NbMoN$_2$ (P6$_3$/mmc) was studied in RPBE, where its cell volume per atom equals 10.7 Å³ per atom.
Within LDA, B$_2$AlN$_3$ (Imm2) is found to have a cell volume per atom of 7.1 Å³ per atom.